copper tungsten oxide (Cu2WO4) in P-1, hydrogen at an interstitial site, growth conditions most conducive to defect formation by r2SCAN with HSE06 band edges → defect formation energy E^f for a mid-gap Fermi level 1.26 eV
WMo3 in Fm-3m, neutral Mo vacancy, site 4b at 0.5 0.5 0.5, Mo-rich by r2SCAN → ΔEf without atomic relaxation 3.21 eV, total magnetic moment change ΔM 0.0 μB
barium lanthanum platinum oxide (BaLa2PtO5) in P4/mbm, (100) surface, outermost layer La, subsurface 2 O, from the bulk band edges by r2SCAN (remark: The ionisation energy lies outside the usual range, so it may be wrong) → conduction band minimum below the vacuum level -1.26 eV
BeSiAsP in Cc, nickel substituting for beryllium by r2SCAN with HSE06 band edges → (+1/0) thermodynamic transition level above the valence band edge 0.23 eV, (+1/0) thermodynamic transition level below the conduction band edge 1.48 eV, (0/-1) thermodynamic transition level above the valence band edge 1.10 eV, (0/-1) thermodynamic transition level below the conduction band edge 0.61 eV
IrSbTe in P2_13, missing tellurium atom by r2SCAN with HSE06 band edges (remark: further charges may be stable) → number of unpaired electrons in the +2 charge state 0.00, number of unpaired electrons in the +1 charge state 1, number of unpaired electrons in the 0 charge state 0.00
cubic InP in F-43m, nickel substituting for indium, growth conditions most conducive to defect formation by r2SCAN+rVV10 with HSE06 band edges → defect formation energy E^f for a mid-gap Fermi level 1.89 eV
HfxZr1−xB2 (x = 0.75) in P6/mmm, random substitutional alloy by r2SCAN → mixing energy per atom (ΔE_mix) 0.9 meV per atom, interaction parameter Ω 0.014 eV per shared site, theoretical density 9.89 g/cm³, excess volume over the linear Vegard interpolation between end members 0.0 %
KCuS in Pnma, N on S's site by r2SCAN+rVV10 with HSE06 band edges → (+1/0) thermodynamic transition level above the valence band edge 0.14 eV, (+1/0) thermodynamic transition level below the conduction band edge 2.80 eV, (0/-1) thermodynamic transition level above the valence band edge 1.89 eV, (0/-1) thermodynamic transition level below the conduction band edge 1.05 eV